Simulation summary

## orthorhombic antipolar Hf₀.₅Zr₀.₅O₂ (space group No. 61, Pbca) containing germanium on 3.12% and titanium on 3.12% of its cation sites, σ = 0, single SQS configuration, Hf₁₅Zr₁₅GeTiO₆₄
r2SCAN+rVV10 results
Ti effective coordination number: 6.2
mean bond length of titanium atoms: 2.035 Å
O effective coordination number: 3.4
mean bond length of oxygen atoms: 2.125 Å